With PET-MAD-S 1.6 (machine-learned potential), we obtain for neutral V_Pd in Sc4Ru3Pd (space group P4/mmm, tetragonal) (32-atom simulation cell, with respect to the elemental phases) a formation energy of 2.40 eV.
With PET-MAD-S 1.6 (machine-learned potential), we obtain for neutral Ti_Zr (site 1 of 2) in Zr4Ti3N7 (space group P-1, triclinic) (28-atom simulation cell, with respect to the elemental phases) a formation energy of 0.09 eV.
With r²SCAN, we obtain for neutral Al_V in VCo9Al2 (space group P4/mmm, tetragonal) (48-atom simulation cell, with respect to the elemental phases) (remark: doubtful) a formation energy of -0.62 eV.
With r2SCAN+SOC, we obtain for neutral N_i in Sc3GeN2 (space group P6_3/mmc, hexagonal) (36-atom simulation cell, with respect to the elemental phases) (remark: doubtful: it includes the strain energy of another functional's geometry) a formation energy of -0.05 eV.
Calculations on neutral V_Cl in AlSCl (space group P2_1/m, monoclinic) (48-atom simulation cell, with respect to the elemental phases) with optB88-vdW (remark: doubtful: it includes the strain energy of another functional's geometry) yield a formation energy of 3.74 eV.
With MACE-MPA-0 (machine-learned potential), we obtain for neutral Mg_Pd in BaMgPdZn (space group R3m, rhombohedral) (32-atom simulation cell, with respect to the elemental phases) a formation energy of 1.72 eV.
Calculations on neutral V_Ta (next to 4 Au, 4 Nb and 6 Ta) in Ta3Nb2Au (space group P4/mmm, tetragonal) (24-atom simulation cell, with respect to the elemental phases) with GGA-PBEsol yield a formation energy of 2.13 eV.
With r²SCAN, we obtain for a neutral Au-on-In antisite in Au8CuIn2 (space group Immm) (33-atom cell, from the pure elements) a formation energy of 0.58 eV.
Calculations on neutral Rh_Si (3-fold site) in LaRhSi2 (space group P2_1/m, monoclinic) (32-atom simulation cell, with respect to the elemental phases) with GGA-PBEsol yield a formation energy of 0.31 eV.
With GGA-PBEsol, we obtain for neutral Pd_Mg in MgY3Pd4 (space group P4/mmm, tetragonal) (32-atom simulation cell, with respect to the elemental phases) a formation energy of 0.41 eV.
Calculations on neutral V_In (site 2 of 5) in In5Ga2Te5Se2 (space group P1, triclinic) (42-atom simulation cell, with respect to the elemental phases) with HSE (remark: doubtful: it includes the strain energy of another functional's geometry) yield a formation energy of -0.14 eV.
With optB88-vdW, we obtain for a neutral Sn vacancy (next to 3 Se and 3 Sn) in Sn5Se4 (space group P21/c) (36-atom cell, Sn-rich) (remark: doubtful: it includes the strain energy of another functional's geometry) a formation energy of 0.77 eV.
With GGA-PBEsol, we obtain for neutral V_Na (site 2 of 2) in NaO (disodium peroxide) (space group P6_3/mmc, hexagonal) (supercell size: 32 atoms, chemical potential limit: O-rich) a formation energy of 0.18 eV.
With r²SCAN, we obtain for neutral V_O in Sn2OF2 (space group C2/m, monoclinic) (30-atom simulation cell, with respect to the elemental phases) (remark: doubtful: it includes the strain energy of another functional's geometry) a formation energy of 4.12 eV.
With GGA-PBEsol, we obtain for neutral V_Cd (next to 2 Se and 2 Te) in Cd8SSe2Te5 (space group Pmm2, orthorhombic) (32-atom simulation cell, with respect to the elemental phases) a formation energy of 2.58 eV.
With r²SCAN, we obtain for neutral Cu_Pd (site 1 of 2) in Pd6CuGa (space group P4/mmm, tetragonal) (32-atom simulation cell, with respect to the elemental phases) a formation energy of 0.02 eV.
Calculations on a neutral S vacancy (site 1 of 7) in Pb3Bi2S6 (space group P-1) (44-atom cell, from the pure elements) with PET-OMAD-S (machine-learned potential) yield a formation energy of 1.96 eV.
With PET-MAD-S 1.6 (machine-learned potential), we obtain for neutral V_Pt (site 3 of 4) in MoPt9Cu2 (space group P4/mmm, tetragonal) (48-atom simulation cell, with respect to the elemental phases) a formation energy of 1.60 eV.
With PET-MAD-S 1.6 (machine-learned potential), we obtain for a neutral Al vacancy in Ca3Pd4Al4 (space group I-42m) (33-atom cell, from the pure elements) a formation energy of 1.52 eV.
Calculations on neutral V_Zn (site 3 of 3) in ZnO (zinc monoxide) (space group R3m, rhombohedral) (supercell size: 24 atoms, chemical potential limit: O-rich) with optB88-vdW (remark: doubtful: it includes the strain energy of another functional's geometry) yield a formation energy of 2.27 eV.
Calculations on neutral Cr_i in CrCdO6I (space group P312, trigonal) (27-atom simulation cell, with respect to the elemental phases) with r2SCAN+rVV10 (remark: not the ground state) yield a formation energy of -1.42 eV.
Calculations on neutral V_Pt (site 3 of 4) in Pt9Sn2Bi (space group P4/mmm, tetragonal) (24-atom simulation cell, with respect to the elemental phases) with HSE (remark: doubtful: it includes the strain energy of another functional's geometry) yield a formation energy of 1.00 eV.
With PET-OMAD-S (machine-learned potential), we obtain for neutral V_Si in Nb4ZnSi (space group P4/mcc, tetragonal) (24-atom simulation cell, with respect to the elemental phases) a formation energy of 3.36 eV.
Calculations on neutral Ni_Mn in Ca3MnNiO6 (space group R-3c, rhombohedral) (44-atom simulation cell, with respect to the elemental phases) with HSE (remark: not the ground state; doubtful: it includes the strain energy of another functional's geometry) yield a formation energy of 2.82 eV.
Calculations on neutral v_Mo in VMoC (space group P3m1, trigonal) (27-atom simulation cell, with respect to the elemental phases) with GGA-PBEsol yield a formation energy of 3.89 eV.
Calculations on neutral V_Ga in La3Zn2Ga (space group Cmmm, orthorhombic) (24-atom simulation cell, with respect to the elemental phases) with PET-MAD-S 1.6 (machine-learned potential) yield a formation energy of 1.63 eV.
Calculations on neutral V_O (site 4 of 8) in LaAlTa2O8 (space group Cm, monoclinic) (48-atom simulation cell, with respect to the elemental phases) with HSE yield a formation energy of 6.81 eV.
With GGA-PBEsol, we obtain for neutral Ga_Te in MgGaAlSe3Te (space group P1, triclinic) (35-atom simulation cell, with respect to the elemental phases) a formation energy of 2.54 eV.
With r²SCAN, we obtain for a neutral Nb vacancy in TaNb4Ga3 (space group C2/c) (32-atom cell, from the pure elements) a formation energy of 3.04 eV.
With GGA-PBEsol, we obtain for neutral Sn_i in Rb4Zn2PbSn (space group Amm2, orthorhombic) (32-atom simulation cell, with respect to the elemental phases) (remark: doubtful) a formation energy of 0.55 eV.
Calculations on neutral V_Sn in BaAu2SnSb (space group I-4m2, tetragonal) (25-atom simulation cell, with respect to the elemental phases) with PET-OMat-S (machine-learned potential) yield a formation energy of 0.58 eV.
With DFT-LDA, we obtain for a neutral Al vacancy in Zr3CuAl3Ge2 (space group P-62m) (27-atom cell, from the pure elements) (remark: doubtful: it includes the strain energy of another functional's geometry) a formation energy of 2.20 eV.